Computed values

According to r²SCAN+rVV10, orthorhombic Ag$_2$SnTe$_2$S (Cmc2$_1$, #36) has a r2SCAN E$_g$ per unit mean electron effective mass of 1.78 eV/mₑ.